formula  symmetry  functional  ρ [g/cc]  average nearest-neighbour interatomic distance [Å]  a-axis lattice constant [Å]  cell length c [Å]  average nearest-neighbor distance at the 4-coordinate Y site [Å]
YGa5N6  P3m1  LDA  6.023  1.951  3.228  15.94  2.153